Formula & Space group & System & Functional & Result & lab value \\
\hline
rhombohedral iron sesquioxide & #167 & (0001) face, 6.6 Å film & rigid-ion Morse (force field) & γ$_{surf}$ 3.59 J/m2 & Fe2O3 (haematite, R-3c): mean surface energy 1.357 J/m² (surface free energy in vacuo) \\
orthorhombic TaTi$_{3}$Si$_{4}$ & #47 & - & AM05 & density of states N(E) averaged over approximately E$_{F}$ ± 0.4 eV 0.608 states/eV per atom & - \\